Within r²SCAN+rVV10, the 2×1 dimer-reconstructed (100) face of Si0.5Ge0.5, with one Cl bonded to each dimer atom, once it has adsorbed 3.3 × 10¹⁴ O cm⁻² (A = 1.23 nm² per surface cell) (remark: a rebuilt layer, which a real surface needn't reach; from a provisional projection; one random arrangement of the alloy) is found to have a mean O-Si ICOHP (added O bonded to 2 Si) of -8.41 eV and a mean O-Si bond order ICOBI (added O bonded to 2 Si) of 0.76.